Calculated properties

## tetragonal lanthanum tantalate in I4₁/a, no. 88
r2SCAN results
mean electron mass: 2.21 electron masses

## monoclinic As₄Te₃S₃ in Cm, no. 8, (001) plane strained biaxially by +2.4%
r2SCAN+D4 results
remark: doubtful
mean electron mass: 0.28 electron masses

## triclinic rubrene (C42H28) in P-1
LDA results
remark: doubtful
mean electron mass: 5.34 electron masses

## Ba2GeSe4 in P21/m
PBEsol results
mean electron mass: 0.33 electron masses

## orthorhombic Ga₂InP₂As in Pmm2, no. 25
PBEsol results
mean electron mass: 0.06 electron masses

## tetragonal NaCdAsO₄ in I4̄, no. 82
r2SCAN results
mean electron mass: 0.44 electron masses

## monoclinic C₁₂H₈AgN₅O₃ in C2, no. 5, at p = 3 GPa
r2SCAN+rVV10 results
mean electron mass: 1.80 electron masses

## hexagonal LiICl₂ in P6₃/mmc, no. 194
r2SCAN results
mean electron mass: 0.56 electron masses

## delafossite silver indium oxide, +2.4% shear deformation between [112̄0] and [0001]
PBEsol results
remark: doubtful: the gap is so narrow that the bands may be inverted
mean electron mass: 0.30 electron masses

## trigonal W₂CrSe₄Te₂ in P3m1, no. 156
r2SCAN+rVV10 results
mean electron mass: 1.69 electron masses

## monoclinic diantimony trioxide in P2₁/m, no. 11
rev-vdW-DF2 results
mean electron mass: 1.22 electron masses

## H5NCl2 in Imm2
LDA results
mean electron mass: 0.46 electron masses

## tetragonal Cu₂AlGaSe₄ in I4̄, no. 82
rSCAN results
mean electron mass: 0.12 electron masses

## orthorhombic Cs₄SrCaMg₂Bi₄ in Ama2, no. 40
r2SCAN results
mean electron mass: 0.15 electron masses

## trigonal RbAgSiF₆ in P312, no. 149
PBEsol+D3(BJ) results
mean electron mass: 0.66 electron masses

## monoclinic CdHg₃Mg₄S₂Se₆ in Cm, no. 8, under uniaxial strain of +2% in the [010] direction
PBEsol results
remark: doubtful: the gap is so narrow that the bands may be inverted
mean electron mass: 0.06 electron masses

## C6H6S6 in P21/c, at 1.5 GPa
r2SCAN results
mean electron mass: 1.40 electron masses

## rhombohedral lanthanum aluminum oxide
r2SCAN results
mean electron mass: 0.71 electron masses

## monoclinic Ba₂InGaO₅ in Cm, no. 8, (001) plane strained biaxially by -0.5%
SG4 results
mean electron mass: 0.32 electron masses

## Y2Si2O7 in P21/m, -2% biaxial strain in the (001) plane
PBEsol results
mean electron mass: 0.48 electron masses

## monoclinic Zn₄S₂SeTe in Pm, no. 6
PBEsol results
mean electron mass: 0.14 electron masses

## wurtzite aluminum nitride in P6₃mc, no. 186
HSE06 results
mean electron mass: 0.30 electron masses

## 3R-LaCuO₂, (112̄0) plane strained biaxially by -3%
PBEsol results
mean electron mass: 0.64 electron masses

## monoclinic silicon dioxide in C2, no. 5
PBEsol results
mean electron mass: 0.58 electron masses
observed: SiO2 (amorphous): electron mass = 0.5 m_e (film, tunnelling effective mass, thermally grown thin oxide, Fowler-Nordheim tunnelling)